Computed values

formula & system & method & remark & result \\
\hline
protolytic elimination of CH₄ from W(CH₃)₅(NH₂) + NH₃ to form W(CH₃)₄(NH₂)₂ in the gas phase & - & r2SCAN-D4//ωB97X-D3(BJ) & the same calculation in ωB97M-V missed its lab check on transition metals' reaction enthalpies & reaction enthalpy at 298 K -101.8 kJ/mol \\
gas-phase ligand exchange Ir(EtCp)(CO)2 + AlH3 → IrH(CO)2 + AlH2(EtCp) & - & ωB97M-V//ωB97X-D3(BJ) & not checked against measurements & reaction enthalpy at 298 K 117.5 kJ/mol; Gibbs energy of reaction at 100 °C and 1 bar 100.0 kJ/mol; Gibbs energy of reaction at 200 °C and 1 bar 94.7 kJ/mol; Gibbs energy of reaction at 300 °C and 1 bar 89.3 kJ/mol; Gibbs energy of reaction at 400 °C and 1 bar 83.8 kJ/mol \\
metathesis reaction NbH₂Cl₃ + SiH₄ → NbH₃Cl₂ + SiH₃Cl in the gas phase & - & PBE0-D3(BJ)//ωB97X-D3(BJ) & not checked against measurements & reaction enthalpy at 298 K 44.4 kJ/mol \\
protolytic ligand exchange Rh(Me-amd)(CO)₂ + PH₃ → Rh(PH₂)(CO)₂ + HMe-amd in the gas phase & HMe-amd: N,N'-dimethylacetamidine, Me-amd: N,N'-dimethylacetamidinate & ωB97M-V//ωB97X-D3(BJ) & this method missed its lab check on transition metals' reaction enthalpies & reaction enthalpy at 298 K 89.6 kJ/mol; Gibbs energy of reaction at 100 °C and 1 bar 71.2 kJ/mol; Gibbs energy of reaction at 200 °C and 1 bar 65.4 kJ/mol; Gibbs energy of reaction at 300 °C and 1 bar 59.3 kJ/mol; Gibbs energy of reaction at 400 °C and 1 bar 53.1 kJ/mol \\
gas-phase abstraction Co(Me-amd)2 + H → Co(CH3NC(CH3)NCH2)(Me-amd) + H2 & Me-amd: N,N'-dimethylacetamidinate & r2SCAN-D4//ωB97X-D3(BJ) & the same calculation in ωB97M-V missed its lab check on transition metals' reaction enthalpies; spin-contaminated & reaction enthalpy at 298 K -116.5 kJ/mol \\
gas-phase abstraction by Cl from Al(CH₃CH(CH₃)O)(CH₃)₂, giving Al(CH₃C(CH₃)O)(CH₃)₂ + HCl & - & CCSD(T)//ωB97X-D3(BJ) & - & reaction enthalpy at 298 K -37.0 kJ/mol \\
metathesis reaction TaH₂Cl₃ + AlH₃ → TaH₃Cl₂ + AlH₂Cl in the gas phase & - & ωB97M-V//ωB97X-D3(BJ) & not checked against measurements & reaction enthalpy at 298 K -18.6 kJ/mol; Gibbs energy of reaction at 100 °C and 1 bar -26.9 kJ/mol; Gibbs energy of reaction at 200 °C and 1 bar -29.4 kJ/mol; Gibbs energy of reaction at 300 °C and 1 bar -31.9 kJ/mol; Gibbs energy of reaction at 400 °C and 1 bar -34.5 kJ/mol \\
the gas-phase ligand exchange Cu(P(CH3)3)(acac) + Al(CH3)3 → Cu(P(CH3)3)(CH3) + Al(acac)(CH3)2 & acac: acetylacetonate & r2SCAN-D4//ωB97X-D3(BJ) & not checked against measurements & reaction enthalpy at 298 K -111.5 kJ/mol \\
the gas-phase protolysis YCl3 + CH3CH(CH3)OH → Y(CH3CH(CH3)O)Cl2 + HCl & - & ωB97M-V//ωB97X-D3(BJ) & this method missed its lab check on transition metals' reaction enthalpies & reaction enthalpy at 298 K 27.0 kJ/mol; Gibbs energy of reaction at 100 °C and 1 bar 31.5 kJ/mol; Gibbs energy of reaction at 200 °C and 1 bar 33.4 kJ/mol; Gibbs energy of reaction at 300 °C and 1 bar 35.2 kJ/mol; Gibbs energy of reaction at 400 °C and 1 bar 37.0 kJ/mol \\
gas-phase protolysis Mo((CH3)3CN)2(N(CH3)2)2 + HI → Mo((CH3)3CN)2(N(CH3)2)I + HN(CH3)2 & - & PBE0-D3(BJ)//ωB97X-D3(BJ) & the same calculation in ωB97M-V missed its lab check on transition metals' reaction enthalpies & reaction enthalpy at 298 K -90.4 kJ/mol \\
gas-phase abstraction Sc(acac)3 + CH3 → Sc(CH3C(O)CHC(CH2)O)(acac)2 + CH4 & acac: acetylacetonate & r2SCAN-D4//ωB97X-D3(BJ) & the same calculation in ωB97M-V missed its lab check on transition metals' reaction enthalpies & reaction enthalpy at 298 K -48.2 kJ/mol \\
gas-phase abstraction Pt(MeCp)(CH3)3 + CF3 → Pt(MeCp)(CH2)(CH3)2 + CHF3 & - & PW6B95-D3(BJ)//ωB97X-D3(BJ) & the same calculation in ωB97M-V missed its lab check on transition metals' reaction enthalpies & reaction enthalpy at 298 K -22.3 kJ/mol \\
gas-phase protolysis AlH(CH3CH(CH3)O)(CH3) + H2 → AlH2(CH3CH(CH3)O) + CH4 & - & PBE0-D3(BJ)//ωB97X-D3(BJ) & - & reaction enthalpy at 298 K -10.6 kJ/mol \\
gas-phase silylation Ni(CH2CHCH2)Cp + SiHCl3 → Ni(SiCl3)Cp + CH3CHCH2 & - & r2SCAN-D4//ωB97X-D3(BJ) & not checked against measurements; a ground state's spin is unsure & reaction enthalpy at 298 K 71.4 kJ/mol \\
gas-phase ligand exchange Mo((CH3)3CN)2Cl2 + Al(CH3)3 → Mo((CH3)3CN)2(CH3)Cl + Al(CH3)2Cl & - & r2SCAN-D4//ωB97X-D3(BJ) & not checked against measurements & reaction enthalpy at 298 K -32.3 kJ/mol \\
gas-phase reaction Ru(C6H6) + Si(OH)4 → RuH(OSi(OH)3)(C6H6) & second reactant: a molecular model of a silanol, in a model with no Si-H; surface modeled: silica & ωB97M-V//ωB97X-D3(BJ) (ωB97X-V for some structures) & not checked against measurements; the new group bends back onto the metal, which a surface may not allow & reaction enthalpy at 298 K -179.7 kJ/mol; Gibbs energy of reaction at 100 °C and 1 bar -108.6 kJ/mol; Gibbs energy of reaction at 200 °C and 1 bar -88.6 kJ/mol; Gibbs energy of reaction at 300 °C and 1 bar -68.5 kJ/mol; Gibbs energy of reaction at 400 °C and 1 bar -48.4 kJ/mol \\
gas-phase protolysis Pt(CH3)2(cod) + PH3 → Pt(CH3)(PH2)(cod) + CH4 & cod: 1,5-cyclooctadiene & PW6B95-D3(BJ)//ωB97X-D3(BJ) & the same calculation in ωB97M-V missed its lab check on transition metals' reaction enthalpies & reaction enthalpy at 298 K -92.9 kJ/mol \\
the gas-phase oxidative addition Ir(EtCp)(CO) + SiH2Cl2 → Ir(SiH2Cl)(EtCp)Cl(CO) & - & PW6B95-D3(BJ)//ωB97X-D3(BJ) & the same calculation in ωB97M-V missed its lab check on transition metals' reaction enthalpies; strong spin-orbit coupling is left out & reaction enthalpy at 298 K -223.7 kJ/mol \\
the gas-phase silylation W((CH3)3CN)2(N(CH3)2)2 + SiH4 → W((CH3)3CN)2(N(CH3)2)(SiH3) + HN(CH3)2 & - & ωB97M-V//ωB97X-D3(BJ) & not checked against measurements & reaction enthalpy at 298 K 40.7 kJ/mol; Gibbs energy of reaction at 100 °C and 1 bar 29.0 kJ/mol; Gibbs energy of reaction at 200 °C and 1 bar 25.4 kJ/mol; Gibbs energy of reaction at 300 °C and 1 bar 21.8 kJ/mol; Gibbs energy of reaction at 400 °C and 1 bar 18.1 kJ/mol \\
gas-phase reaction CH2CNCCH → CH2CN + CHC & - & ωB97M(2)//PBE0-D3(BJ) & not checked against measurements & reaction enthalpy at 298 K 357.8 kJ/mol \\
gas-phase oxidative addition Ir(EtCp)(CO) + CH3CH2I → Ir(C2H5)(EtCp)I(CO) & - & ωB97M-V//ωB97X-D3(BJ) & this method missed its lab check on transition metals' reaction enthalpies; strong spin-orbit coupling is left out & reaction enthalpy at 298 K -272.9 kJ/mol; Gibbs energy of reaction at 100 °C and 1 bar -195.3 kJ/mol; Gibbs energy of reaction at 200 °C and 1 bar -174.1 kJ/mol; Gibbs energy of reaction at 300 °C and 1 bar -153.1 kJ/mol; Gibbs energy of reaction at 400 °C and 1 bar -132.1 kJ/mol \\
gas-phase protolysis SiH3N(CH3)2 + CH3C(O)OH → SiH2(N(CH3)2)(OC(CH3)(O)) + H2 & - & ωB97M-V//ωB97X-D3(BJ) & - & reaction enthalpy at 298 K -101.7 kJ/mol; Gibbs energy of reaction at 100 °C and 1 bar -79.8 kJ/mol; Gibbs energy of reaction at 200 °C and 1 bar -73.9 kJ/mol; Gibbs energy of reaction at 300 °C and 1 bar -68.2 kJ/mol; Gibbs energy of reaction at 400 °C and 1 bar -62.8 kJ/mol \\
protolytic elimination of HBr from WBr₂F₃ + HF to form WBrF₄ in the gas phase & - & PBE0-D3(BJ)//ωB97X-D3(BJ) & the same calculation in ωB97M-V missed its lab check on transition metals' reaction enthalpies; strong spin-orbit coupling is left out & reaction enthalpy at 298 K 0.2 kJ/mol \\
formation of RuH(GeH₃)(CO)₄ from Ru(CO)₄ and GeH₄ by gas-phase oxidative addition & - & CCSD(T)//ωB97X-D3(BJ) & the same calculation in ωB97M-V missed its lab check on transition metals' reaction enthalpies & reaction enthalpy at 298 K -157.2 kJ/mol \\